DFT results

When BrO2Rb5 (space group Cmcm, orthorhombic) is calculated with r2SCAN+rVV10, the electron effective mass is 0.42 m_e.

When Li3Pd2Sn (space group Fddd) is calculated with r2SCAN, the reflectance (λ = 450 nm) is 45 %, the reflectance (λ = 550 nm) is 58 %, the reflectance (λ = 633 nm) is 63 % and the reflectance (λ = 650 nm) is 62 %.